DFT results

Q: What does r2SCAN on HSE06 geometries give for the tungsten-lutetium pair (W_{Hf}–Lu_{Hf}) in m-hafnium oxide (charge -1, spin 1, about C1 symmetry, nucleus: Hf with 7 O at 2.05 to 2.25 Å, 3.41 Å from the atom with the most spin)?
A: The ∫(ρ↑ − ρ↓) dV over the atom's Voronoi cell is 0.006 electrons.